Computed values

| crystal | symmetry | theory | result |
|---|---|---|---|
| C15H8FNO2 | P-1 | r2SCAN + spin-orbit coupling | VB spin splitting 0.00 meV; valence-band spin-splitting constant 0.00 eV Å; spin splitting Δ_CB 0.00 meV; conduction band spin splitting parameter α_c 0.00 eV Å |
| Tl2HgF4 | #65 | r2SCAN + spin-orbit coupling | VB spin splitting 0.00 meV; valence-band spin-splitting constant 0.00 eV Å; spin splitting Δ_CB 0.00 meV; conduction band spin splitting parameter α_c 0.00 eV Å |
| Sr3BiP | Pm-3m | r2SCAN + spin-orbit coupling | VB spin splitting 0.00 meV; valence-band spin-splitting constant 0.00 eV Å; spin splitting Δ_CB 0.00 meV; conduction band spin splitting parameter α_c 0.00 eV Å |
| Na2CdPd2O6 | #12 | r2SCAN + spin-orbit coupling | VB spin splitting 0.00 meV; valence-band spin-splitting constant 0.00 eV Å; spin splitting Δ_CB 0.00 meV; conduction band spin splitting parameter α_c 0.00 eV Å |
| Cs3AsSe4 | #62 | r2SCAN + spin-orbit coupling | VB spin splitting 0.00 meV; valence-band spin-splitting constant 0.00 eV Å; spin splitting Δ_CB 0.00 meV; conduction band spin splitting parameter α_c 0.00 eV Å |
| SnSe | #63 | r2SCAN + spin-orbit coupling | VB spin splitting 0.00 meV; valence-band spin-splitting constant 0.00 eV Å; spin splitting Δ_CB 0.00 meV; conduction band spin splitting parameter α_c 0.00 eV Å |
| CaMgO2 | #59 | r2SCAN + spin-orbit coupling | VB spin splitting 0.00 meV; valence-band spin-splitting constant 0.00 eV Å; spin splitting Δ_CB 0.00 meV; conduction band spin splitting parameter α_c 0.00 eV Å |
| TlH2F3 | C2/c | r2SCAN + spin-orbit coupling | VB spin splitting 0.00 meV; valence-band spin-splitting constant 0.00 eV Å; spin splitting Δ_CB 0.00 meV; conduction band spin splitting parameter α_c 0.00 eV Å |
| ordered InTe0.5Se0.5 | #187 | r2SCAN + spin-orbit coupling | VB spin splitting 0.00 meV; spin splitting Δ_CB 0.00 meV |
| LaReCdH6 | #216 | r2SCAN + spin-orbit coupling | VB spin splitting 420 meV; spin splitting Δ_CB 0.00 meV |
| InGe2NbO8 | #119 | r2SCAN + spin-orbit coupling | VB spin splitting 0.00 meV; spin splitting Δ_CB 0.00 meV; conduction band spin splitting parameter α_c 0.09 eV Å |
| Li2Ti2CoRhSi2 | #115 | r2SCAN + spin-orbit coupling | VB spin splitting 0.00 meV; spin splitting Δ_CB 0.00 meV; conduction band spin splitting parameter α_c 0.09 eV Å |
| CuScSnTe3 | #11 | r2SCAN + spin-orbit coupling | VB spin splitting 0.00 meV; valence-band spin-splitting constant 0.00 eV Å; spin splitting Δ_CB 0.00 meV; conduction band spin splitting parameter α_c 0.00 eV Å |
| RbTlO2 | R-3m | r2SCAN + spin-orbit coupling | VB spin splitting 0.00 meV; valence-band spin-splitting constant 0.00 eV Å; spin splitting Δ_CB 0.00 meV; conduction band spin splitting parameter α_c 0.00 eV Å |
| KZn(HPO4)(H2PO4)·H2O | #2 | r2SCAN + spin-orbit coupling | VB spin splitting 0.00 meV; valence-band spin-splitting constant 0.00 eV Å; spin splitting Δ_CB 0.00 meV; conduction band spin splitting parameter α_c 0.00 eV Å |
| SrCaZnSbAs | #36 | r2SCAN + spin-orbit coupling | VB spin splitting 17 meV; valence-band spin-splitting constant 0.85 eV Å; spin splitting Δ_CB 3 meV |